Simulation summary

CoVWN4 (P3m1)
functional: r2SCAN
V/N: 8.9 Å³/atom